With r²SCAN, we obtain for PrCu2Ge2 (I4/mmm) a lightness in the CIE L*a*b* color space of 75, a CIELAB a* (+ red, − green) of 4, a CIE b* of -1 and a chroma (C*_ab) of 4.

With r²SCAN, we obtain for CuMn3Cr8S16 (R3m) a closest Cu–S contact distance of 2.30 angstrom, a closest Mn–S contact distance of 2.35 angstrom and a closest Cr–S contact distance of 2.40 angstrom.

With r²SCAN, we obtain for Au4Ga2Sn (R-3m) a reflectivity (450 nm) of 79 %, a reflectivity (550 nm) of 76 %, a reflectivity (633 nm) of 78 % and a reflectivity (650 nm) of 78 %.

Calculations on CuScSn2S5 (Cmc21) with r²SCAN yield an elastic constant C44 of 22.0 GPa, an elastic constant C55 of 29.0 GPa and an elastic constant C66 of 21.3 GPa.

With r2SCAN+rVV10, we obtain for Bi3AuS5 (C2/m) an elastic constant C46 of -1.7 GPa.

With r²SCAN, we obtain for Y4FeGa (P-1) an occupation n_4p per Ga atom of 2.6 and a Ga 4p-band center vs. E_F (occupied states) of -1.56 eV.

Calculations on Na2Ti3Cl8 (C2/m) with r2SCAN+U yield a bulk modulus K of 25 GPa.

Calculations on La2Pd3Ga4Ge (P-4m2) with r²SCAN yield an interband part of Im ε(ω) at a photon energy of 0.5 eV of 86, an interband part of Im ε(ω) at a photon energy of 0.75 eV of 56, an interband part of Im ε(ω) at a photon energy of 1 eV of 30, an interband part of Im ε(ω) at a photon energy of 1.25 eV of 27, an interband part of Im ε(ω) at a photon energy of 1.5 eV of 23 and an interband part of Im ε(ω) at a photon energy of 2 eV of 16.

Calculations on ordered Ta0.5Nb0.5Co (P21/m) with r²SCAN yield a closest Ta–Co contact distance of 2.55 angstrom and a closest Nb–Co contact distance of 2.56 angstrom.

With r2SCAN+rVV10, we obtain for C15H13NO (Cc) an electron effective mass m* of 3.00 m₀.

With r²SCAN, we obtain for CsMg2Zn2P3 (Pmmm) an electron DOS mass m_de of 0.37 m₀, a N_C (300 K) of 5.7e+18 cm^-3, an E_CB2 − E_CB1 of 0.30 eV, an effective hole mass of 0.92 m₀, a DOS effective mass m*_DOS (holes) of 1.7 m₀ and an effective density of states for holes at T = 300 K of 5.5e+19 cm^-3.

With r²SCAN, we obtain for LaIn2Ga2 (I4/mmm) an interband part of Im ε(ω) at a photon energy of 0.5 eV of 67, an interband part of Im ε(ω) at a photon energy of 0.75 eV of 52, an interband part of Im ε(ω) at a photon energy of 1 eV of 45, an interband part of Im ε(ω) at a photon energy of 1.25 eV of 45, an interband part of Im ε(ω) at a photon energy of 1.5 eV of 32 and an interband part of Im ε(ω) at a photon energy of 2 eV of 22.